Calculations on the reaction SiHF3* → SiHF2* + F* on Rh(211) with RPBE//rev-vdW-DF2 (remark: it probably has a faster way to split; DFT didn't follow the whole path; the reactant is unbound in this method, so this means little) yield an activation barrier from the adsorbed reactant of 0.84 eV. Calculations on CHCC(C)CC* → CCCC* + CHC* on Ru(101̄1) with rev-vdW-DF2 (remark: this method missed its lab check) yield an activation barrier from the adsorbed reactant of 0.98 eV. Calculations on the reaction Mo(CH2CHCH2)Cp(CO)2* → Mo(cyclo[CCHCHCHCH])(CH2CHCH2)(CO)2* + H* on Mo(110) precovered with 2.9 CH2CHCH2 per nm² (slab area 1.75 × 10⁻¹⁴ cm² per cell) with RPBE//rev-vdW-DF2 (remark: the layer rearranges into a higher form than its reference, and a lower one may exist; an adsorbed state may be short-lived; the search may have missed a lower arrangement of the layer; the reactant is unbound in this method, so this means little) yield an activation barrier from the adsorbed reactant of 1.24 eV. Calculations on the reaction SiCH3* → CH3* + Si* on Si-terminated C54-TiSi2(111) with rev-vdW-DF2 (remark: this method missed its lab check; the surface itself rearranges) yield an activation barrier from the adsorbed reactant of 1.36 eV.